Relaxed structures from a DFT study of As on Ga's site at the As core of the Frank partial of vacancy type in GaAs (F-43m)

They can include metastable forms and reference structures, such as a clean host or a free molecule. Learned potentials proposed many of the starting structures, and made any amorphous part.

The host after the guest has left (308 As and 308 Ga atoms, net moment 0.9 μB), relaxed in r2SCAN:
616
Lattice="21.3215 -21.2769 -1.8854 20.0624 21.2769 1.9412 0 0 16.0337" pbc="T T T"
Ga 23.927 -14.346 0.046
As 23.96 -11.882 0.042
Ga 26.278 -11.05 0.026
Ga 12.426 -10.353 0.047
As 26.287 -8.592 0.03
As 12.427 -7.887 0.038
Ga 21.701 -7.759 0.046
Ga 28.538 -7.636 0.007
As 33.073 -7.512 0.037
Ga 14.797 -7.338 0.045
Ga 7.88 -6.578 0.03
Ga 35.267 -6.296 0.049
As 21.713 -5.313 0.048
As 28.517 -5.226 0.019
As 14.813 -4.894 0.038
Ga 24.014 -4.548 0.036
As 7.933 -4.109 0.027
Ga 30.563 -3.903 0.03
As 35.277 -3.763 0.044
Ga 10.278 -3.433 -0.025
Ga 3.358 -2.952 0.007
Ga 37.633 -2.868 0.045
As 24.118 -2.113 0.035
Ga 29.56 -1.712 0.025
Ga 26.383 -1.23 0.015
As 3.517 -0.471 0.002
As 37.703 -0.369 0.035
Ga 8.372 0.182 0.039
As 19.096 -18.352 0.075
Ga 21.482 -17.589 0.075
As 21.57 -15.125 0.058
Ga 16.941 -14.098 0.062
As 16.995 -11.631 0.055
Ga 19.343 -10.951 0.053
As 19.378 -8.5 0.053
Ga 17.176 -4.321 0.055
As 17.223 -1.902 0.053
Ga 19.55 -1.174 0.051
Ga 12.469 -0.666 0.262
Ga 15.048 2.152 0.282
As 12.805 1.696 1.388
As 11.885 3.924 1.878
As 7.289 6.19 1.934
Ga 9.475 7.411 1.888
As 14.003 7.562 1.948
As 9.555 9.909 1.903
As 16.279 10.978 1.947
Ga 11.68 11.262 1.929
As 18.625 14.302 1.945
As 21.042 17.559 1.943
As 27.458 -11.788 2.043
As 13.539 -11.313 2.04
Ga 22.809 -11.051 2.048
Ga 29.688 -10.662 2.014
As 22.84 -8.593 2.046
As 15.914 -8.246 2.049
As 29.76 -8.192 2.027
Ga 25.149 -7.774 2.035
As 8.97 -7.531 2.036
Ga 11.323 -6.918 2.039
Ga 31.891 -6.821 2.036
As 25.155 -5.323 2.036
Ga 20.61 -4.454 2.05
As 11.323 -4.439 2.038
Ga 27.416 -4.4 2.02
As 31.891 -4.303 2.035
As 4.507 -3.813 2.019
Ga 6.896 -3.113 2.03
Ga 34.053 -2.956 2.038
As 20.691 -2.017 2.047
As 27.744 -1.969 2.02
Ga 23.004 -1.249 2.037
As 34.063 -0.32 2.027
Ga 4.772 0.324 2.019
Ga 38.951 0.443 2.032
Ga 31.882 0.989 2.018
As 23.017 1.179 2.033
Ga 25.323 1.955 2.02
As 4.917 2.822 1.975
As 32.157 3.476 2.007
Ga 7.298 3.653 1.967
Ga 34.541 4.03 2.009
As 25.32 4.365 2.01
As 18.591 4.527 2.023
Ga 27.662 4.942 2.007
Ga 14.046 5.156 2.005
Ga 20.869 5.315 2.01
As 34.647 6.521 1.997
As 27.731 7.378 1.99
As 20.861 7.752 1.98
Ga 30.11 7.887 1.992
Ga 16.269 8.527 1.964
Ga 23.174 8.499 1.983
As 30.125 10.348 1.982
As 23.198 10.941 1.969
Ga 25.538 11.637 1.973
Ga 18.59 11.843 1.957
As 25.576 14.085 1.961
Ga 20.969 15.099 1.952
As 22.659 -18.41 2.088
Ga 17.93 -17.496 2.077
As 25.091 -15.146 2.063
As 18.053 -15.015 2.064
Ga 20.414 -14.283 2.063
Ga 27.427 -14.286 2.053
As 20.473 -11.82 2.055
Ga 15.894 -10.701 2.054
Ga 18.267 -7.619 2.053
As 18.292 -5.181 2.055
Ga 13.72 -4.05 2.064
Ga 16.149 -1.077 2.09
As 7.12 -0.586 2.067
As 16.387 1.305 2.104
Ga 18.63 2.101 2.058
As 13.753 -1.62 2.158
As 12.947 1.558 3.87
As 10.694 6.712 3.872
As 12.86 10.599 3.94
As 15.134 14.205 3.94
Ga 17.451 15.106 3.946
As 17.495 17.579 3.937
Ga 19.866 18.39 3.941
As 19.969 20.868 3.924
Ga 26.262 -11.04 4.048
Ga 12.441 -10.376 4.037
As 26.276 -8.582 4.046
As 12.451 -7.923 4.015
Ga 21.703 -7.76 4.049
Ga 28.515 -7.602 4.025
As 33.07 -7.494 4.043
Ga 7.867 -6.607 4.041
As 21.718 -5.314 4.049
As 28.501 -5.201 4.032
Ga 24.019 -4.549 4.041
As 7.912 -4.134 4.044
Ga 30.559 -3.9 4.036
As 35.275 -3.756 4.041
Ga 3.347 -2.95 4.014
Ga 37.631 -2.864 4.049
As 24.122 -2.114 4.04
Ga 29.558 -1.708 4.009
Ga 26.388 -1.234 4.033
As 3.469 -0.466 3.994
As 37.701 -0.366 4.033
Ga 1.137 0.393 3.985
As 30.543 0.493 4.027
Ga 35.357 0.504 4.019
As 26.421 1.148 4.034
Ga 21.914 2.021 4.048
As 8.516 2.82 3.987
As 35.611 3.039 4.015
Ga 3.728 3.654 3.976
Ga 10.707 4.149 4.046
As 28.746 4.124 4.03
As 15.233 4.48 4.014
As 21.943 4.457 4.027
Ga 31.132 4.487 4.023
Ga 24.246 5.204 4.031
Ga 17.472 5.354 4.016
As 31.211 6.949 4.001
Ga 33.574 7.498 3.998
As 24.284 7.635 3.988
As 17.446 7.778 3.97
Ga 12.79 8.119 3.956
Ga 26.622 8.3 3.973
Ga 19.742 8.593 3.981
As 26.649 10.734 3.971
As 19.751 11.037 3.964
Ga 29.023 11.286 3.984
Ga 15.092 11.713 3.951
Ga 22.078 11.809 3.969
As 22.123 14.263 3.959
Ga 24.478 14.992 3.966
As 19.09 -18.349 4.087
Ga 21.477 -17.586 4.092
As 21.561 -15.122 4.074
Ga 23.914 -14.342 4.07
Ga 16.939 -14.106 4.064
As 23.949 -11.878 4.058
As 16.996 -11.638 4.053
Ga 19.343 -10.954 4.057
As 19.38 -8.503 4.053
Ga 14.815 -7.352 4.062
Ga 35.268 -6.287 4.05
As 14.845 -4.911 4.075
Ga 17.202 -4.332 4.071
Ga 10.284 -3.605 4.147
As 17.281 -1.913 4.081
Ga 19.594 -1.171 4.06
Ga 8.312 0.213 4.131
As 19.625 1.26 4.1
Ga 15.279 2.079 4.095
Ga 12.748 -0.805 4.265
As 10.371 -1.194 4.836
Ga 28.631 1.832 4.787
As 7.307 6.199 5.94
Ga 9.501 7.43 5.864
As 14.011 7.484 5.947
As 9.548 9.932 5.901
Ga 11.672 11.286 5.93
As 21.035 17.557 5.95
As 13.54 -11.324 6.047
Ga 29.676 -10.639 6.005
As 29.754 -8.174 6.028
As 8.974 -7.556 6.044
Ga 11.362 -7.075 6.045
Ga 31.888 -6.805 6.042
Ga 27.413 -4.393 6.043
As 31.888 -4.288 6.045
As 4.478 -3.83 6.024
Ga 6.852 -3.131 6.039
Ga 34.069 -2.967 6.047
As 27.759 -1.964 6.039
Ga 23.01 -1.262 6.049
As 6.944 -0.587 6.038
As 34.128 -0.348 6.036
Ga 4.662 0.348 6.009
Ga 38.936 0.445 6.042
Ga 31.943 0.867 6.026
Ga 25.257 1.915 6.033
As 4.927 2.835 5.988
As 32.154 3.412 6.015
As 12.021 3.53 5.989
Ga 7.336 3.656 6.002
Ga 34.526 4.02 6.016
As 25.362 4.346 6.016
Ga 13.96 5.042 6
Ga 27.688 5.074 6.011
Ga 20.83 5.299 6.028
As 34.644 6.51 6.002
As 27.716 7.472 5.997
As 20.864 7.74 5.984
Ga 30.113 7.901 6
Ga 16.257 8.501 5.968
Ga 23.176 8.493 5.989
As 30.134 10.355 5.989
As 23.193 10.934 5.975
As 16.279 10.96 5.955
Ga 25.537 11.607 5.981
Ga 18.587 11.836 5.964
As 25.568 14.059 5.973
As 18.622 14.297 5.953
Ga 20.965 15.096 5.959
As 22.668 -18.409 6.099
Ga 17.923 -17.493 6.087
As 25.1 -15.145 6.076
As 18.046 -15.011 6.076
Ga 20.405 -14.279 6.076
Ga 27.447 -14.3 6.068
As 20.466 -11.815 6.067
As 27.46 -11.793 6.052
Ga 22.8 -11.045 6.062
Ga 15.899 -10.728 6.058
As 22.834 -8.586 6.059
As 15.929 -8.284 6.052
Ga 25.142 -7.765 6.05
Ga 18.276 -7.637 6.061
As 25.151 -5.314 6.051
As 18.31 -5.205 6.065
As 11.412 -4.649 6.054
Ga 20.622 -4.468 6.058
Ga 13.759 -4.04 6.107
As 20.704 -2.034 6.062
Ga 16.235 -1.061 6.109
As 22.984 1.166 6.051
Ga 18.49 2.104 6.108
As 18.534 4.531 6.05
As 13.89 -1.609 6.226
As 16.188 1.342 6.204
Ga 28.633 1.833 7.261
As 10.363 -1.203 7.401
As 10.735 6.757 7.825
Ga 12.811 8.151 7.933
As 12.873 10.623 7.927
As 15.135 14.22 7.944
As 17.492 17.586 7.943
Ga 19.863 18.395 7.949
As 19.958 20.874 7.935
Ga 28.523 -7.613 8.043
As 33.07 -7.489 8.046
Ga 7.865 -6.616 8.045
As 28.505 -5.208 8.049
As 7.911 -4.148 8.035
Ga 10.29 -3.637 7.986
Ga 3.341 -2.953 8.025
Ga 29.559 -1.708 8.043
Ga 26.389 -1.231 8.038
As 3.45 -0.468 8.013
Ga 8.283 0.167 7.994
Ga 1.128 0.394 8.003
As 30.543 0.495 8.027
As 26.426 1.151 8.03
As 8.569 2.781 8.004
As 35.607 3.04 8.024
Ga 3.745 3.655 7.994
As 28.745 4.13 7.998
As 21.946 4.452 8.025
Ga 31.133 4.485 8.004
Ga 24.246 5.2 8.001
As 31.21 6.946 8.002
Ga 33.574 7.491 8.002
As 24.276 7.63 7.999
As 17.45 7.767 7.972
Ga 26.616 8.288 8.017
Ga 19.743 8.581 7.98
As 26.641 10.72 7.996
As 19.748 11.028 7.97
Ga 29.014 11.267 7.994
Ga 15.102 11.731 7.951
Ga 22.073 11.8 7.976
As 22.113 14.253 7.966
Ga 24.465 14.978 7.971
Ga 17.454 15.113 7.953
As 19.089 -18.35 8.093
Ga 21.473 -17.587 8.095
As 21.56 -15.122 8.081
Ga 23.914 -14.341 8.075
Ga 16.938 -14.099 8.081
As 23.949 -11.876 8.066
As 16.993 -11.632 8.075
Ga 19.34 -10.951 8.073
Ga 26.264 -11.037 8.053
Ga 12.438 -10.419 8.061
As 26.277 -8.581 8.054
As 19.377 -8.502 8.074
As 12.461 -7.978 8.053
Ga 21.7 -7.758 8.066
Ga 14.827 -7.409 8.061
Ga 35.27 -6.286 8.062
As 21.715 -5.312 8.07
As 14.876 -4.986 8.068
Ga 24.016 -4.547 8.058
Ga 17.218 -4.352 8.075
Ga 30.559 -3.9 8.054
As 35.275 -3.755 8.059
Ga 37.631 -2.864 8.061
As 24.123 -2.113 8.059
As 17.312 -1.937 8.099
Ga 19.613 -1.186 8.079
As 37.699 -0.366 8.054
Ga 35.355 0.505 8.051
As 19.638 1.246 8.076
Ga 21.92 2.018 8.062
Ga 10.8 4.115 8.139
As 15.111 4.495 8.08
Ga 17.391 5.337 8.051
Ga 12.676 -0.654 8.178
Ga 15.003 2.099 8.248
As 12.636 1.713 8.866
Ga 9.496 7.494 9.787
As 7.348 6.169 9.943
As 14.091 7.638 9.936
As 9.537 9.973 9.887
Ga 11.68 11.291 9.922
Ga 27.45 -14.3 10.04
Ga 29.691 -10.672 10.031
As 29.762 -8.2 10.047
Ga 11.341 -7.016 10.026
As 11.358 -4.58 10.017
As 4.487 -3.835 10.025
Ga 6.87 -3.142 10.035
As 7.032 -0.632 10.009
As 34.064 -0.32 10.047
Ga 4.737 0.317 9.991
Ga 31.883 0.988 10.037
Ga 25.327 1.952 10.046
As 4.958 2.817 9.996
As 32.156 3.475 10.025
Ga 7.39 3.591 10.014
Ga 34.539 4.03 10.027
As 25.32 4.361 10.024
As 18.552 4.518 10.033
Ga 27.662 4.935 10.022
Ga 20.84 5.304 10.022
As 34.644 6.519 10.015
As 27.725 7.369 10.007
As 20.85 7.742 9.999
Ga 30.105 7.874 10.009
Ga 23.164 8.487 10
Ga 16.334 8.569 9.97
As 30.123 10.33 9.999
As 23.187 10.928 9.985
As 16.305 11.009 9.96
Ga 25.526 11.618 9.989
Ga 18.608 11.858 9.971
As 25.562 14.063 9.978
As 18.631 14.313 9.961
Ga 20.97 15.103 9.968
As 21.032 17.561 9.957
As 22.665 -18.414 10.097
Ga 17.925 -17.496 10.097
As 25.105 -15.154 10.071
As 18.047 -15.014 10.086
Ga 20.407 -14.282 10.085
As 20.467 -11.818 10.078
As 27.462 -11.798 10.051
As 13.54 -11.327 10.075
Ga 22.802 -11.048 10.071
Ga 15.896 -10.714 10.083
As 22.835 -8.59 10.07
As 15.919 -8.264 10.09
Ga 25.143 -7.769 10.06
As 8.964 -7.554 10.052
Ga 18.269 -7.628 10.081
Ga 31.892 -6.824 10.056
As 25.152 -5.319 10.063
As 18.3 -5.193 10.094
Ga 20.615 -4.461 10.079
Ga 27.413 -4.397 10.055
As 31.891 -4.305 10.056
Ga 13.743 -4.123 10.052
Ga 34.054 -2.956 10.057
As 20.705 -2.025 10.092
As 27.744 -1.967 10.053
As 13.801 -1.729 10.093
Ga 23.013 -1.253 10.069
Ga 16.15 -1.11 10.078
Ga 38.944 0.444 10.055
As 23.023 1.175 10.069
As 16.296 1.288 10.118
Ga 18.552 2.091 10.075
Ga 13.996 5.246 10.112
As 11.581 4.731 10.543
As 10.318 -1.233 11.231
As 12.78 1.495 11.335
As 10.839 6.846 11.704
Ga 12.886 8.243 11.921
As 12.885 10.678 11.939
As 19.96 20.871 11.95
Ga 10.26 -3.53 11.988
Ga 3.349 -2.959 12.027
Ga 29.56 -1.713 12.03
Ga 12.565 -0.831 12.034
As 3.485 -0.477 12.002
Ga 8.355 0.026 12.044
Ga 1.153 0.387 12.004
As 30.545 0.489 12.046
Ga 35.357 0.504 12.042
Ga 15.059 2.107 12.031
As 8.554 2.575 12.02
As 35.608 3.04 12.036
Ga 3.737 3.643 11.981
As 28.745 4.122 12.047
As 21.938 4.45 12.029
Ga 31.132 4.484 12.042
Ga 24.242 5.196 12.04
Ga 17.457 5.343 12.038
As 31.209 6.946 12.02
Ga 33.575 7.488 12.024
As 24.273 7.627 12.007
As 17.441 7.772 11.996
Ga 26.613 8.287 11.991
Ga 19.737 8.584 12.006
As 26.638 10.719 11.987
As 19.745 11.029 11.983
Ga 29.013 11.269 11.998
Ga 15.123 11.747 11.964
Ga 22.071 11.799 11.988
As 15.143 14.227 11.955
As 22.112 14.251 11.975
Ga 24.464 14.976 11.981
Ga 17.46 15.116 11.964
As 17.495 17.586 11.954
Ga 19.865 18.393 11.96
As 19.093 -18.351 12.102
Ga 21.48 -17.592 12.101
As 21.567 -15.126 12.087
Ga 23.923 -14.348 12.075
Ga 16.937 -14.105 12.09
As 23.954 -11.882 12.072
As 16.992 -11.638 12.086
Ga 19.34 -10.954 12.083
Ga 26.269 -11.046 12.057
Ga 12.437 -10.371 12.069
As 26.281 -8.588 12.061
As 19.376 -8.504 12.084
As 12.441 -7.918 12.053
Ga 21.699 -7.761 12.075
Ga 28.527 -7.622 12.052
As 33.073 -7.506 12.061
Ga 14.804 -7.345 12.094
Ga 7.861 -6.603 12.055
Ga 35.27 -6.29 12.07
As 21.715 -5.316 12.08
As 28.51 -5.216 12.057
As 14.819 -4.904 12.113
Ga 24.016 -4.55 12.068
Ga 17.178 -4.326 12.093
As 7.899 -4.142 12.054
Ga 30.563 -3.905 12.061
As 35.277 -3.759 12.059
Ga 37.633 -2.865 12.069
As 24.121 -2.117 12.073
As 17.243 -1.908 12.105
Ga 19.562 -1.173 12.085
Ga 26.386 -1.235 12.061
As 37.702 -0.367 12.057
As 26.426 1.147 12.056
As 19.575 1.258 12.111
Ga 21.877 2.016 12.063
As 15.202 4.496 12.055
Ga 11.03 3.034 12.191
Ga 28.636 1.83 12.808
Ga 9.532 7.294 13.837
As 7.321 6.128 13.907
As 9.594 9.839 13.865
Ga 11.683 11.268 13.948
Ga 27.463 -14.312 14.045
As 27.475 -11.812 14.05
Ga 29.726 -10.731 14.011
As 29.78 -8.242 14.036
Ga 11.343 -6.955 14.046
As 11.331 -4.508 14.027
As 4.486 -3.832 14.037
Ga 4.741 0.304 14.001
Ga 31.943 0.866 14.046
Ga 25.25 1.916 14.044
As 4.93 2.803 13.978
As 32.153 3.412 14.035
Ga 7.341 3.568 13.973
Ga 34.525 4.02 14.039
As 25.359 4.347 14.03
As 18.555 4.52 14.045
Ga 13.899 5.017 14.031
Ga 27.687 5.071 14.028
Ga 20.846 5.291 14.035
As 34.642 6.511 14.03
As 13.982 7.474 13.952
As 27.715 7.471 14.015
As 20.855 7.734 14.01
Ga 30.111 7.902 14.018
Ga 16.237 8.485 13.992
Ga 23.169 8.489 14.01
As 30.13 10.357 14.009
As 23.188 10.929 13.995
As 16.272 10.952 13.974
Ga 25.533 11.603 13.998
Ga 18.581 11.83 13.983
As 25.562 14.052 13.986
As 18.619 14.293 13.971
Ga 20.963 15.092 13.977
As 21.035 17.553 13.965
As 22.67 -18.415 14.106
Ga 17.928 -17.496 14.104
As 25.113 -15.158 14.074
As 18.051 -15.014 14.094
Ga 20.411 -14.283 14.089
As 20.471 -11.819 14.085
As 13.532 -11.304 14.081
Ga 22.806 -11.05 14.076
Ga 15.892 -10.711 14.087
As 22.838 -8.591 14.077
As 15.913 -8.262 14.088
Ga 25.147 -7.772 14.066
Ga 18.263 -7.626 14.086
As 8.974 -7.53 14.061
Ga 31.894 -6.83 14.064
As 25.155 -5.321 14.069
As 18.287 -5.192 14.091
Ga 20.603 -4.464 14.08
Ga 27.417 -4.398 14.059
As 31.896 -4.308 14.063
Ga 13.682 -3.927 14.094
Ga 6.864 -3.124 14.061
Ga 34.071 -2.975 14.066
As 20.675 -2.03 14.085
As 27.76 -1.968 14.058
Ga 22.988 -1.262 14.07
Ga 16.087 -1.05 14.085
As 7.035 -0.619 14.065
As 34.127 -0.353 14.056
Ga 38.95 0.442 14.064
As 22.973 1.166 14.055
Ga 18.386 2.095 14.095
As 13.691 -1.463 14.169
As 16.039 1.356 14.162
As 12.16 3.306 14.293
Ga 28.632 1.833 15.28
As 10.335 -1.067 15.351
Ga 10.63 4.254 15.856
As 10.667 6.762 15.899
Ga 12.798 8.12 15.948
Ga 1.172 0.385 16.022
As 30.541 0.492 16.045
As 26.421 1.152 16.039
As 19.61 1.256 16.049
As 8.511 2.824 16.016
As 35.611 3.038 16.042
Ga 3.742 3.64 15.983
As 28.743 4.131 16.017
As 15.21 4.522 16.036
As 21.952 4.454 16.04
Ga 31.131 4.488 16.022
Ga 24.252 5.202 16.018
As 31.21 6.95 16.021
Ga 33.571 7.505 16.028
As 24.282 7.634 16.017
As 17.435 7.768 16.002
Ga 26.621 8.297 16.035
Ga 19.732 8.586 16.005
As 12.861 10.598 15.957
As 26.647 10.732 16.013
As 19.745 11.029 15.99
Ga 29.02 11.289 16.011
Ga 15.092 11.717 15.97
Ga 22.072 11.801 15.996
As 15.133 14.21 15.964
As 22.114 14.253 15.984
Ga 24.467 14.981 15.985
Ga 17.452 15.108 15.972
As 17.496 17.582 15.962
Ga 19.87 18.391 15.968
As 19.979 20.87 15.958
Ga 35.358 0.503 16.067
Ga 21.903 2.019 16.056
Ga 17.474 5.341 16.054
